According to vdW-DF2, Ta(NMe2)5 adsorbed on bare Rh(111) (molecular adsorbate, areal density 1.01 nm⁻²) (remark: at best metastable, as a reacted form is lower in r2SCAN+rVV10) has a length of the shortest adsorbate-to-surface Ta-Rh bond of 2.85 angstrom.